According to r2SCAN+rVV10, the reaction Ru(tmm)(CO)3 → Ru(tmm)(CO)2* + CO* (Ru(tmm)(CO)3 = tricarbonyl(trimethylenemethane)ruthenium) at a full inhibitor layer of p-toluidine (bound by toluidine → C7H8N* + ½ H2; 5.6 per nm²), less one molecule per cell, on bare TiN(100) (1.78 nm² cell) (remark: not checked against measurements; from a constrained structure, not a true saddle; its electronic state is in doubt) has a barrier height measured from the adsorbed state of 4.67 eV.

According to rev-vdW-DF2//r2SCAN+rVV10, the reaction MoO2Cl2 → MoO2Cl(H)* + Cl* (addition of the surface's O-H to its oxo ligand, with what it took from the surface in brackets, in which further bonds part too) on aminated m-HfO2(001) slab carrying bridge-bonded NH2 (3.8 nm⁻²) and bridge-bonded OH (3.8 nm⁻²) (supercell area of 1.06 nm²) (remark: r2SCAN+rVV10 missed its lab check on barriers; a lower path may exist; the saddle may be that of another motion; the slab has a lower form) has a barrier height measured from the adsorbed state of 1.12 eV and an apparent activation energy relative to the separated reactants of -0.40 eV.